First-principles data

TiWGe2 (P4mm) by PET-MAD-S 1.6 (machine-learned potential) -> elastic stiffness c44 68.60 GPa, VRH Poisson's ratio 0.252, isotropic aggregate VP 5.157 km s⁻¹, isotropic aggregate VS 2.968 km s⁻¹, Debye characteristic temperature from elastic data 393.3 K
gamma titanium aluminide, 8 GPa by PET-OMat-S (machine-learned potential) (remark: without LO-TO splitting) -> highest optical phonon frequency at Γ 341 1/cm
CuGaS2 (R-3m) by DFT (PBEsol) -> elastic stiffness c13 48.94 GPa, elastic stiffness c33 294.4 GPa, elastic stiffness c44 4.35 GPa, VRH Poisson's ratio 0.385
Ta2RuCu (I4/mmm) by DFT (r2SCAN) (remark: without LO-TO splitting) -> highest optical phonon frequency at Γ 223 1/cm